Simulation summary

ordered Ge0.125Si0.875 (C2/m, monoclinic) by GFN1-xTB (tight binding) → theoretical widest gap near the Fermi level 0.506 eV, theoretical gap between filled and empty levels 0.506 eV
InIrMg2O6 (R3, rhombohedral) by TASK (remark: not the ground state) → largest spin moment on one atom 1.226 μB
PbTe3 (P4/nmm), (100) surface, 11.2 Å film by DFT (r2SCAN) → mean distance to the nearest neighbour 3.003 Å, distance between the film's outermost nuclei 9.374 Å, shortest distance between two atoms 2.919 Å
Mo7TaN8 (Cm, monoclinic) by hybrid DFT (HSE06) → density of states within about 0.4 eV of the Fermi level 0.262 states/eV per atom
Mg2BaLi2Si2 (R-3m, rhombohedral), substitutional gold impurity at the lithium site (AuLi), 1-in-14 replacement by hybrid DFT (HSE06) → substitution energy -0.3 eV
ordered Ge0.6Si0.4 (I4_1/amd, tetragonal), neutral silicon-on-germanium antisite (SiGe) (next to 4 Ge), 30 atoms per supercell by DFT (r2SCAN) → mean outward shift of the defect site's first shell of neighbours -0.039 Å, largest shift of a host atom 0.039 Å
iron trigallide (P4_2/mnm, tetragonal), substitutional copper impurity at the iron site (CuFe), 1-in-8 replacement by DFT (r2SCAN) (remark: doubtful) → theoretical gap between filled and empty levels 0.000 eV
Ga4CaO7 (C2/c, monoclinic) by hybrid DFT (HSE06) → theoretical widest gap near the Fermi level 4.486 eV, theoretical gap between filled and empty levels 4.486 eV
InZn2La(001) surface (Pmma, orthorhombic), film thickness 23.0 Å by DFT (r2SCAN) → surface energy 0.6 J/m²
BaMgBiH (P4/nmm) by hybrid DFT (HSE06) → lattice constant a 4.718 Å, lattice constant c 9.544 Å, density 5.810 g/cm³, mean distance to the nearest neighbour 2.826 Å, shortest distance between two atoms 2.690 Å
Ga2MnMg6, (10-10)-cut slab, about 14 Å thick, orientation given in the ordered crystal's axes, with indium in place of the outermost gallium by BEEF-vdW → net magnetic moment 0.4 μB per atom
SnAg2Au(100) surface (I-4m2, tetragonal), film thickness 8.6 Å by r2SCAN+rVV10 → density of states within about 0.2 eV of the Fermi level 0.348 states/eV per atom
PbScBa2O6 (Fm-3m, cubic), neutral scandium-on-barium antisite (ScBa), 30 atoms per supercell by DFT (r2SCAN) → mean outward shift of the defect site's first shell of neighbours -0.087 Å, largest shift of a host atom 0.951 Å
Ni2Fe3 (Pmna, orthorhombic) by DFT (r2SCAN) → volume 11 Å³ per atom
V2MoFe (Fm-3m), (110) surface, 8.3 Å film by DFT-LDA → work function 4.9 eV
VMoW2O8(010) surface (Cmmm, orthorhombic), film thickness 3.4 Å by DFT (r2SCAN) → density of states within about 0.2 eV of the Fermi level 0.337 states/eV per atom
Fe3Pt4Cu (P4/mmm) by DFT (r2SCAN) (remark: doubtful: it includes the strain energy of another functional's geometry) → formation energy -0.3 eV per atom
nevskite (BiSe) (P-3m1), Nb substituting for Bi (site 1 of 3), 1 in 18 by rVV10 (remark: doubtful: the moment doesn't fit the electron count, so bands are partly filled on this k-mesh) → net spin moment of the cell 2.131 μB, largest spin moment on one atom 1.265 μB
Pd2ZrSb (P6_3/mmc, hexagonal) by PET-MAD-S 1.6 (machine-learned potential) → formation energy -0.7 eV per atom
Ni4TaP2 (P4_2/mnm, tetragonal) by SOGGA → density of states within about 0.4 eV of the Fermi level 0.653 states/eV per atom
MgBeSe2 (Cm), (010) surface, 7.7 Å film by HISS (remark: doubtful: it includes the strain energy of another functional's geometry) → surface energy 0.4 J/m²
cadmium monoxide(11-20) surface (P6_3/mmc, hexagonal), film thickness 9.6 Å by hybrid DFT (HSE06) → theoretical smallest direct gap 1.878 eV [experiment: bulk CdO (rocksalt, Fm-3m): smallest direct gap = 2.35 eV (direct optical gap)]
sodium scandium pyrophosphate (C2, monoclinic) by MACE-MPA-0 (machine-learned potential) → highest zone-centre vibration of the computed cell 1035 cm⁻¹
MgRu4FeGa2 (P4/mmm) by PBEsol+DMFT (remark: not the ground state) → largest lasting moment of a d shell in the paramagnet 2.322 μB, largest instantaneous moment of a d shell 2.628 μB